Computed values

Compound & System & Method & Remark & Result \\
\hline
gaseous WSCl4 & name: tetrachlorosulfidotungsten & r²SCAN-D4//ωB97X-D3(BJ) & not checked against measurements & adiabatic IE 9.73 eV; vertical electron affinity (VEA) 2.97 eV; adiabatic electron affinity EA_ad 3.19 eV; vertical electron detachment energy of the anion 3.32 eV \\
gaseous Cu(NH2)(acac) & name: (acetylacetonato)(amido)copper & B2GP-PLYP-D3(BJ)//ωB97X-D3(BJ) & not checked against measurements; a ground state's spin is unsure & adiabatic IE 7.93 eV \\